DFT results

Fe3Pd (space group P63/mmc, hexagonal) | DFT (r2SCAN) | density: 8.67 g/cm³ | cohesive energy: 4.46 eV/atom | states at Fermi level: 0.81 per eV per atom
KTi2F7 (space group Amm2, orthorhombic) | r2SCAN+U | density: 3.62 g/cm³
CuCd2InSe4 (space group I-42m, tetragonal) | r2SCAN+rVV10 | density: 5.69 g/cm³ | energy above competing phases: 8 meV/atom | cohesive energy: 3.15 eV/atom
Ni2H (space group P-3m1, trigonal) | DFT (r2SCAN) | density: 8.53 g/cm³ | energy above competing phases: 43 meV/atom | cohesive energy: 3.85 eV/atom | states at Fermi level: 1.11 per eV per atom
LuSnSbO6 (space group P312, trigonal) | DFT (r2SCAN) | density: 7.42 g/cm³ | energy above competing phases: 31 meV/atom | cohesive energy: 5.35 eV/atom
Cs3KSiS4 (space group R3m, rhombohedral) | DFT (PBE) | density: 3.02 g/cm³ | energy above competing phases: 33 meV/atom | cohesive energy: 3.30 eV/atom
ScGaTe3 (space group P3m1, trigonal) | r2SCAN+D4 | density: 5.32 g/cm³ | energy above competing phases: 14 meV/atom
Rb2LiLuF6 (space group Fm-3m, cubic) | DFT (r2SCAN) | density: 5.11 g/cm³ | cohesive energy: 4.86 eV/atom
RbB3O5 (space group Fdd2, orthorhombic) | DFT (PBE) | density: 2.56 g/cm³ | energy above competing phases: 36 meV/atom | cohesive energy: 6.28 eV/atom
KBiO2 (space group C2/c, monoclinic) | r2SCAN+rVV10 | density: 6.31 g/cm³ | energy above competing phases: -58 meV/atom | cohesive energy: 3.84 eV/atom
Cs2SrSnI6 (space group P4/mmm, tetragonal) | r2SCAN+rVV10 | density: 4.15 g/cm³ | energy above competing phases: 58 meV/atom | cohesive energy: 3.00 eV/atom
YCo3B2 (space group P6/mmm, hexagonal) | DFT (PBE) | density: 7.30 g/cm³ | energy above competing phases: -13 meV/atom | cohesive energy: 5.78 eV/atom | states at Fermi level: 0.52 per eV per atom
Zn3MnS4 (space group Pmc21, orthorhombic) | DFT (r2SCAN) | density: 3.93 g/cm³ | energy above competing phases: 8 meV/atom | cohesive energy: 3.44 eV/atom
Ba3Nb4O12 (space group P4/mmm, tetragonal) | DFT (PBEsol) | density: 6.18 g/cm³ | states at Fermi level: 0.18 per eV per atom
In3GaBr4 (space group Pm) | r2SCAN+rVV10 | density: 5.07 g/cm³ | energy above competing phases: 39 meV/atom | cohesive energy: 2.80 eV/atom
rock-salt SnS | r2SCAN+rVV10 | density: 5.19 g/cm³ | energy above competing phases: 90 meV/atom | cohesive energy: 3.70 eV/atom | states at Fermi level: 0.01 per eV per atom [measured: SnS (Pnma): density = 5.27 g/cm³, cohesive energy = 682 kJ/mol (heats of formation)]
NaCu2TiO4 (space group I-42m, tetragonal) | DFT (r2SCAN) | density: 4.77 g/cm³ | energy above competing phases: 93 meV/atom | cohesive energy: 4.94 eV/atom | states at Fermi level: 0.55 per eV per atom
BaLu2Te4 (space group Cmcm, orthorhombic) | r2SCAN+rVV10 | density: 6.97 g/cm³ | energy above competing phases: 38 meV/atom | cohesive energy: 4.78 eV/atom
Be3AlC2 (space group P63/mmc, hexagonal) | DFT (PBEsol) | density: 2.62 g/cm³
RuIr2B2 (space group R3m, rhombohedral) | DFT (r2SCAN) | density: 15.08 g/cm³ | cohesive energy: 6.81 eV/atom | states at Fermi level: 0.56 per eV per atom
BeAlAsTe (space group Pca21) | r2SCAN+rVV10 | density: 4.39 g/cm³ | energy above competing phases: 23 meV/atom | cohesive energy: 3.81 eV/atom
Pb2TiTcO6 (space group C2/m, monoclinic) | DFT (r2SCAN) | density: 8.78 g/cm³ | energy above competing phases: 11 meV/atom | cohesive energy: 5.37 eV/atom
CoTaTe2 (space group P21/c, monoclinic) | r2SCAN+rVV10 | density: 9.00 g/cm³ | energy above competing phases: 83 meV/atom | cohesive energy: 4.89 eV/atom | states at Fermi level: 0.21 per eV per atom
LiTl9Mn3F24 (space group R3m) | r2SCAN+U | density: 6.58 g/cm³ | energy above competing phases: 60 meV/atom
Ir2Pt7B (space group R3m, rhombohedral) | DFT (r2SCAN) | density: 20.50 g/cm³ | states at Fermi level: 1.45 per eV per atom
MnV2O7 (space group R-3) | DFT (r2SCAN) | density: 2.94 g/cm³ | energy above competing phases: 6 meV/atom | cohesive energy: 5.57 eV/atom
PtTe2 (space group P-3m1) | r2SCAN+rVV10 | density: 9.97 g/cm³ | cohesive energy: 4.14 eV/atom | states at Fermi level: 0.403 per eV per atom [measured: density = 10.16 g/cm³ (moncheite)]
MgTe (space group Pm-3n, cubic) | DFT (PBE) | density: 2.95 g/cm³ | energy above competing phases: 83 meV/atom | cohesive energy: 2.76 eV/atom [measured: MgTe (hexagonal, P63mc): density = 3.86 g/cm³; MgTe (phase not stated): cohesive energy = 132 kcal/mol (four-coordinate structure)]
Hf2TcRu (space group Fm-3m, cubic) | DFT (r2SCAN) | density: 13.67 g/cm³ | energy above competing phases: -5 meV/atom | cohesive energy: 7.07 eV/atom | states at Fermi level: 0.52 per eV per atom
RbKAu5 (space group R-3m, rhombohedral) | DFT (r2SCAN) | density: 9.52 g/cm³ | energy above competing phases: 34 meV/atom | cohesive energy: 2.95 eV/atom | states at Fermi level: 0.20 per eV per atom
Mg3Bi7 (space group R-3m, rhombohedral) | r2SCAN+rVV10 | density: 7.80 g/cm³ | energy above competing phases: 51 meV/atom | cohesive energy: 2.43 eV/atom | states at Fermi level: 0.14 per eV per atom
MoMn4B2P (space group I4/mcm, tetragonal) | DFT (r2SCAN) | density: 7.04 g/cm³ | cohesive energy: 4.64 eV/atom | states at Fermi level: 0.474 per eV per atom